* Ir2LaSbSn [P4/nmm, tetragonal]: HSE calculated energy gap 0.0 eV